germanium, carbon-vacancy pair (CGe–VGe), at the measured lattice, charge -3, spin 1/2, about Cs symmetry, nucleus: Ge with 1 C at 1.99 Å and 3 Ge at 2.49 to 2.51 Å, 1.99 Å from the atom with the most spin, mean of 3 alike / DD-PBE0 on HSE06 geometries (remark: the isotropic part lacks core polarization) / ⁷³Ge Fermi contact hyperfine interaction: 7.28 MHz / uniaxial part (A∥ − A_iso)/2 of the Ge-73 hyperfine tensor: -0.22 MHz